Within DFT-r2SCAN, Mn2SiGe in P21 (remark: doubtful) is found to have a lowest zone-center optical phonon frequency (negative if imaginary) of 143.6 cm⁻¹.